## ordered In0.5Ga0.5 (space group P21/m)
r2SCAN meta-GGA results
states at the Fermi level: 0.35 per eV per atom

## Zr3Ir2PdZn3 (space group P-62m)
r2SCAN meta-GGA results
absorption of a small sphere in water (400 to 700 nm): 14 μm²/μm³
absorption of a small sphere in water (700 to 1350 nm): 5.7 μm²/μm³

## V5As (space group Cmmm)
r2SCAN meta-GGA results
net moment: 0.06 μB/atom

## La2Ni4GeAs3 (space group P-4m2)
r2SCAN meta-GGA results
nearest neighbours (Ni–As): 2.40 Å
nearest neighbours (Ni–Ge): 2.40 Å
nearest neighbours (La–Ni): 3.17 Å

## Ca4ScTe5 (space group I4/mmm)
r2SCAN+rVV10 results
nearest neighbours (Sc–Te): 2.98 Å
nearest neighbours (Ca–Te): 3.08 Å

## Mg5ZnCl12 (space group C2/m)
r2SCAN+rVV10 results
electron mass within layers: 0.93 m_e
electron density of states mass: 1.0 m_e
effective density of conduction states at 300 K: 2.5e+19 per cm³
distance to the next conduction band: 1.12 eV
hole mass: 3.6 m_e
hole mass within layers: 8.7 m_e

## ZrNbAlC (space group P63mc)
r2SCAN meta-GGA results
electrons per atom (filled shells, Zr 4d): 3.0
band centre from the Fermi level (filled shells, Zr 4d): -2.60 eV
electrons per atom (filled shells, Nb 4d): 4.1
band centre from the Fermi level (filled shells, Nb 4d): -2.86 eV
electrons per atom (filled shells, Al 3p): 2.2
band centre from the Fermi level (filled shells, Al 3p): -2.46 eV

## PuHBr2 (space group P63/mmc)
r2SCAN+rVV10 shifted to the HSE06 gap results
refractive index at long wavelengths: 2.02
electronic permittivity: 4.06
refractive index at 589 nm: 2.07
birefringence at long wavelengths: 0.077
birefringence at 589 nm: 0.101
Abbe number: 23